Computed values

With r²SCAN, we obtain for an O atom (bonded to 1 Ga and 3 Zn; 3.18 Å from the defect) at an O vacancy holding one H (charge -1; as H on metal; the missing O was bonded to 4 Zn; nearest metals Zn at 1.8 Å, Zn at 1.8 Å, Zn at 2.2 Å, Zn at 2.7 Å and Zn at 3.3 Å) in a-GaZnO (Ga:Zn = 1:5) (remark: such values missed their lab check; a learned potential made the glass; metals trap two of the electrons, and in HSE06 such forms are almost never as stable as charge +1) a ¹⁷O quadrupolar coupling constant C_Q of 3.36 MHz and an asymmetry η_Q of the quadrupole coupling tensor of 0.34. Calculations on a free-standing (001) slab of antipolar orthorhombic (Pbca) HfO2 with 6 cation layers (2 adsorbed HF per face per 52 Å² surface unit cell, indices based on a 10.0 × 5.2 × 5.0 Å unit cell) with r2SCAN+rVV10 (remark: the same calculation in HSE06 missed its lab check; sensitive to the arrangement of H; the k-mesh can miss a band edge) yield a mean bulk-based ionization potential (IP) of the top and bottom surfaces of 8.36 eV. With r2SCAN on r2SCAN+rVV10 geometries, we obtain for the reaction P-O + H2 → P-H + H-O of one molecule with one P-O bond in Si28B6P4O75 model of BPSG with three B and two P for every 14 Si (at the bond with the most stable TS found) (remark: barely checked against measurements; the glass is a bond-switching model; probably about 0.2 eV too low, to judge by coupled cluster on molecules; a higher saddle may lie on the way; the H passes by way of another atom) a transition-state energy above the molecule's lowest state beside the bond of 1.04 eV. Calculations on an O_3≡Si• defect near the SiO2/Si(001) interface (model 3) (in the amorphous SiO2, 3.6 Å away from interface 2) with r²SCAN (remark: one site in one model; one charge is only metastable; a lower electronic state wasn't relaxed; the same calculation in HSE06 missed its lab check) yield a (0/-1) charge transition level above the Si VBM of 1.46 eV. With transition-state theory on HSE06-D3(BJ)//r2SCAN+rVV10, we obtain for RuO4 adsorbed on a full inhibitor layer of methanesulfonic acid (bound by MeSO3H + OH* → CH3SO3* + H2O; 0.7 per nm²) on methylated amorphous SiO2 with 2.8 Si-CH3/nm² and 1.4 OH/nm² (model of SiOCH) (supercell area 1.45 nm², p_gas = 10 Pa) (remark: not checked against measurements; one patch of a glass that a learned potential made; the slab may have a lower form; with estimated vibrations) a log10(equilibrium coverage) of the molecularly adsorbed species at 250 °C, as a fraction of sites and with reactions neglected of -6.2. Calculations on the gas-phase reaction Ru(thd)2(CO)2 + H2 → RuH(thd)(CO)2 + Hthd (thd: 2,2,6,6-tetramethyl-3,5-heptanedionato) with r2SCAN-D4//PBE0-D3(BJ) (remark: not checked against measurements; oxidative addition wasn't searched) yield a Δ‡H (one step, 298 K, from separated reactants) of 157.9 kJ/mol. With r2SCAN+rVV10 with HSE06 band edges, we obtain for an interstitial F atom (F_i) in triclinic ordered GeSe0.75S0.25 (P-1) (atomically ordered alloy) (remark: a lower state may be missing) a (+1/−1) defect level above the top of the valence band of 0.83 eV and a (+1/−1) defect level below the bottom of the conduction band of 0.63 eV. Calculations on one hydrogen atom per cell adsorbed on CsCl-type OsAl(110) (surface cell area 102 Å²) with r2SCAN + Boltzmann transport (remark: this method missed its lab check on pure metals; the bare face reconstructs in this cell) yield a complement of the specularity parameter, 1 - p (0 for specular scattering) of 0.642, a resistivity size-effect coefficient per surface, Δρ × t, thick-film limit, average over current directions of 7.03 μΩ cm nm, an excess resistivity × film thickness per surface, thick-film limit, for current flow along [001] of 3.07 μΩ cm nm, an excess resistivity × film thickness per surface, thick-film limit, for current flow along [1-10] of 10.98 μΩ cm nm, a defect cross-section for diffuse scattering of 6.5 Å² and a Δ(ρt) relative to the clean surface, per defect per nm² of 0.71 μΩ cm nm. With RPBE//rev-vdW-DF2, we obtain for cyclo[CCCH2CH2CCHCH2CH2]_ads → cyclo[CCCH2CH2CCCH2CH2]_ads + H_ads at the iridium (211) surface (remark: a much lower path may exist) an activation energy (E_a) relative to the adsorbed reactant state of 1.44 eV. With r2SCAN+rVV10, we obtain for the reaction O-H* + O-SiH2Cl* → (O)2SiH2* + HCl (later ligand exchange; following O-H* + SiH2Cl2 → O-SiH2Cl* + HCl; the grafted Si is bonded to one O of the surface) on Si(100)-(2×1), with one OH and one H on each dimer, and every OH on the same side of the row (1.18 nm² cell) a d(H–Cl) at the TS (bond formed) of 1.88 Å, a d(Si–O) at the TS (bond formed) of 1.82 Å, a TS bond length of the O–H bond that is cleaved of 1.02 Å, a TS bond length of the Si–Cl bond that is cleaved of 2.54 Å and a lower bound on the imaginary frequency of the transition state of 153 cm^-1. Calculations on F on O's site in amorphous In-Ga-Zn oxide (In:Ga:Zn = 1:4:1) (charge +1, as a fluoride ion, with F bonded to Ga at 2.00 Å, Zn at 2.01 Å) with r²SCAN (remark: a learned potential made the glass) yield a wavenumber of the highest harmonic normal mode of the defect in a frozen host of 367 cm^-1 and a net Bader charge of that fluorine atom of -0.80 e. With transition-state theory on r2SCAN+rVV10, we obtain for the reaction Ge2H6(g) → Ge2H5* + H* (dissociative adsorption) at the two atoms of one dimer (bare Ge and bare Ge) on clean Si(001)-(2×1) surface (slab model with a 2.36 nm² lateral cell) (remark: this method missed its lab check on barriers; a barrierless path may exist) a log10 of the gas-surface reaction rate in s⁻¹ per free site at a reactant gas pressure of 1 Torr and 400 °C of 2.1, a log10 of the gas-surface reaction rate in s⁻¹ per free site at a reactant gas pressure of 1 Torr and 600 °C of 1.9, a log10 of the gas-surface reaction rate in s⁻¹ per free site at a reactant gas pressure of 1 Torr and 800 °C of 1.9, a log10 of the gas-surface reaction rate in s⁻¹ per free site at a reactant gas pressure of 1 Torr and 1000 °C of 1.9, a log10 of the surface reaction rate constant in s⁻¹, starting from the adsorbed state, at 400 °C of 8.1 and a log10 of the surface reaction rate constant in s⁻¹, starting from the adsorbed state, at 600 °C of 9.0. With r²SCAN, we obtain for the Cl_O defect in amorphous InGaZnO4 with a low mass density of 5.53 g cm⁻³ (charge -1, as a chloride ion, with two electrons trapped near it, with Cl bonded to Zn at 2.28 Å, In at 2.53 Å, Zn at 2.65 Å, In at 2.86 Å) (remark: a learned potential made the glass; the ion has left its site, so it's more like an interstitial near a neutral vacancy) a wavenumber of the highest harmonic normal mode of the defect in a frozen host of 334 cm^-1 and a net Bader charge of that chlorine atom of -0.67 e. With r²SCAN, we obtain for an O–C defect pair (O_i–C_i) in 4H-SiC (4H polytype, charge 0, C1 symmetry, local vibrational mode: the 6th highest of 6, in a phonon gap) (remark: its lab check passed, but had no case like this) a harmonic frequency shift on substituting ³⁰Si for ²⁸Si at a neighboring site 1.72 Å from the defect C atom of -4.0 cm^-1. With r2SCAN+rVV10, we obtain for wurtzite-type AlN ((0001)-oriented film, -1% biaxial strain) (remark: not checked against measurements) a stiffened longitudinal acoustic velocity along c of 11.45 km/s. With HSE, we obtain for H_i defect in amorphous In-Zn oxide, cation ratio In:Zn = 1:5 (E_F = E_CBM, μ = ½E(H2)) (remark: a learned potential made the glass; not checked against measurements; some of its traps are shallow in r2SCAN, and may ionise in a larger cell) a site-to-site standard deviation of the formation energy in charge state -1 of 0.40 eV.